DFT results

diamond-cubic Ge (Fd-3m), Ru on Ge's site, at the measured lattice, charge -1, spin 1/2, about C3v symmetry, nucleus: Ge with 4 Ge at 2.44 to 2.45 Å, 7.94 Å from the atom with the most spin, mean of 3 alike; r²SCAN on HSE06 geometries (remark: sensitive to the k-mesh; rough, as it's sensitive to the k-mesh; the isotropic part lacks core polarization); isotropic ⁷³Ge hyperfine coupling a: -14.2 MHz; axial ⁷³Ge hyperfine coupling b (A∥ = a + 2b): -0.39 MHz